First-principles data

Al2NP (R3m), -0.8% uniaxial strain along [1-100] by r²SCAN+D3(BJ)-ATM (remark: without LO-TO splitting) → highest zone-center phonon frequency 664 cm⁻¹
Ag2Se (silver selenide) (Fm-3m), +2.4% biaxial strain in the (001) plane by GGA-PBE (remark: without LO-TO splitting) → highest zone-center phonon frequency 82 cm⁻¹
hcp rhenium by GGA-PBEsol (remark: without LO-TO splitting) → highest zone-center phonon frequency 117 cm⁻¹
MgPb2Se2Te (P-3m1) by PET-MAD-S 1.6 (machine-learned potential) (remark: without LO-TO splitting) → highest zone-center phonon frequency 219 cm⁻¹